compound, space group, system, method, remark, surface energy [J/m2]
Rh2Pt7, C2/m, (100) surface, r²SCAN+rVV10, -, 2.52
NbCuSi2(001) surface, #129, -, r²SCAN, -, 2.16
Mg3Zn2Ga3(131) surface, #63, -, r²SCAN, -, 0.79
Y9Al5S21(02-21) surface, #146, -, r²SCAN, -, 0.77
W5N6(10-12) surface, #193, -, r²SCAN+rVV10, -, 3.17
B2 ScPt(221) surface, #221, -, r²SCAN, -, 1.43
Ag2SiS3, Cc, (100) surface, r²SCAN+rVV10, perhaps lowered by a distortion, 0.57
Fe5Co24(110) surface, #217, -, r²SCAN, -, 2.42
Sr3Nb2O8, R-3m, "(10-11) surface, another cut", r²SCAN+rVV10, -, 1.26
Zr2TlN MAX phase(10-11) surface, -, -, r²SCAN, -, 1.46
Al2SiTe(102) surface, #122, -, r²SCAN, -, 0.77
BaZn2Si2O7(011) surface, #63, -, r²SCAN, -, 0.90
Ca3SnSe4(112) surface, #123, -, r²SCAN, -, 0.47
BiIn2Te3(01-13) surface, #164, -, r²SCAN+rVV10, -, 0.39
Cd5TeS4(130) surface, #82, -, r²SCAN, -, 0.52
V6CoNi(110) surface, #200, non-spin-polarized, r²SCAN, -, 3.39
BaMg5As4(0001) surface, #164, -, r²SCAN+rVV10, -, 0.63
LaAgSe2, P21/c, (102) surface, r²SCAN, -, 0.46
PtSn4(111) surface, #68, -, GGA-PBEsol, -, 0.69
Th4AlGe(110) surface, #97, -, r²SCAN+rVV10, -, 1.60
Ta6Nb5(20-1) surface, #12, -, r²SCAN+rVV10, -, 2.85
NaB6(111) surface, #221, -, GGA-PBEsol, -, 1.63
TmMg3Au2(11-20) surface, #189, -, r²SCAN, -, 1.05
Sr2Pd2Ge(100) surface, #43, -, r²SCAN, -, 0.86
Ti5In4Al, P4/mmm, (103) surface, r²SCAN, -, 1.38
Mn3Ga2Al(100) surface, #65, -, r²SCAN, -, 1.48
Zr2Al3, Fdd2, (331) surface, r²SCAN, -, 1.91
RbAlP(0001) surface, #194, -, r²SCAN, -, 0.17
ErCd4(001) surface, #74, -, r²SCAN, -, 0.80
WMn2B4(015) surface, #71, -, r²SCAN, -, 2.13
Ag2GaTe3(22-1) surface, #9, -, r²SCAN+rVV10, -, 0.43
Na2AlSn(PO4)3(010) surface, #9, -, r²SCAN, -, 1.19